Calculated properties

Formula & Space group & System & Method & Remark & Result \\
\hline
SnSiGe2 & P3m1 & +1% biaxial strain in the (0001) plane & PET-OMAD-S (machine-learned potential) & - & mean atomic volume 25 A^3/atom \\
Pt4Co2Ge3 & Amm2 & +0.5% equibiaxial strain in (001) & MACE-MPA-0 (machine-learned potential) & - & mean atomic volume 15 A^3/atom \\
MgS & P63mc & - & HSE06@PBE & - & calculated E_g (direct) 4.496 eV \\
Li3Sb & P4/mmm & - & PET-MAD-S 1.6 (machine-learned potential) & without LO-TO splitting & highest-frequency Γ mode without LO–TO splitting 352 cm^-1 \\
tetragonal BaTiO3 & P4mm & +2% biaxial strain in the (001) plane & rigid-ion Morse (force field) & doubtful & strain-induced change in total energy 6.226 meV per atom; mean in-plane stress σ_∥ (positive = tensile) 3.798 GPa \\
Ruddlesden-Popper Sr2TiO4 & I4/mmm & +1% biaxial strain in the (110) plane & LAK & - & strain-induced change in total energy 2.108 meV per atom; mean in-plane stress σ_∥ (positive = tensile) 2.762 GPa \\
AgAu2N & P4/mmm & - & DFT-PBEsol & - & ΔE_f 0.7 eV atom⁻¹ \\
FeB-type MnB & Pnma & spins alternating (010) planes & DFT-PBEsol & - & density of states N(E) averaged over approximately E_F ± 0.2 eV 0.982 states/eV per atom; highest spin moment of any atom 1.281 μB \\
NaMnO2 & P-1 & - & DFT-PBEsol & doubtful & harmonic average of the effective mass of holes over crystal directions 2.416 m0 \\
CaCoO2 & P4/mmm & - & DFT-HSE06 & - & calculated electronic band gap 0.0 eV \\
Fe4CoPtNi2 & P4/mmm & - & EAM (force field) & doubtful: it relaxed to a cell whose proportions differ from the given one's by over 8% & mean atomic volume 11 A^3/atom \\
ordered Mg0.25Cd0.25Zn0.5O & Amm2 & strained +1.5% in shear between [001] and [010] & PET-OMat-S (machine-learned potential) & - & strain-induced change in total energy 0.224 meV per atom; shear component of the stress tensor 0.307 GPa \\
ordered Ga2Se1.5Te1.5 & Pm & - & PET-OMAD-S (machine-learned potential) & without LO-TO splitting & highest-frequency Γ mode without LO–TO splitting 274 cm^-1 \\
HfTi2Se5Te & - & 2D sheet & DFT-PBE & - & density of states N(E) averaged over approximately E_F ± 0.2 eV 0.254 states/eV per atom \\
MgPbO2 & P4mm & - & rev-vdW-DF2 & - & volumetric mass density 6.250 g/cm3; mean distance to the closest neighbouring atom 2.104 angstrom; lattice parameter a 3.993 angstrom; c-axis length 4.392 angstrom; mean bond length between the Pb site and its 4 nearest neighbours 2.344 angstrom \\
ordered MgSn0.5Si0.5O3 & R3 & - & HSEsol & - & calculated electronic band gap 5.0 eV \\